Simulation summary

According to DFT-PBEsol, Pd2Cl5F3 (Cm) (-1.2% biaxial strain in the (001) plane) (remark: without LO-TO splitting) has a highest optical phonon frequency at Γ of 609 cm⁻¹.

According to HSE03, LuTaS4 (No. 13) has a K_0 of 80 GPa.

According to DFT (r2SCAN), Mg3Zn2O5 (R-3m) has an enthalpy of formation of -2.40 eV atom⁻¹.

According to DFT (r2SCAN), VNi6Bi (No. 123) (biaxially strained by -2% in the (001) plane) has a lowest zone-center optical phonon frequency (negative if imaginary) of -32.34 cm⁻¹.

At the DFT-PBEsol level, K2PI5 (No. 107) shows an enthalpy of formation of -0.92 eV atom⁻¹.

At the vdW-DF level, BaCuZn3 (No. 107) shows a density of states N(E) averaged over approximately E_F ± 0.2 eV of 0.581 states/eV per atom.

According to vdW-DF-C09, AuNiSb2 (P-3m1) has an enthalpy of formation of -0.03 eV atom⁻¹.

According to PET-OMat-S+D3(BJ) (machine-learned potential), antimonselite (Sb2Se3) has an enthalpy of formation of -0.27 eV atom⁻¹. Measurements on Sb2Se3 (Pnma) find a formation enthalpy of -127.7 kJ/mol (298 K).